Calculated properties

- IrKF6 (No. 166), (11-20) surface plane, t_film = 15.2 Å: r2SCAN+rVV10 surface energy 0.20 J/m²
- Ti5Ge3 (No. 162), bismuth dopant on a germanium site (BiGe), substitution level 1/18: DFT (PBEsol) density of states within about 0.4 eV of the Fermi energy 0.767 states/eV per atom